Simulation summary

Task: estimate the r²SCAN result for Ba6Ge5N2 (Pmmn).
Answer: modulus of rigidity (G) 23 GPa and E-modulus 58 GPa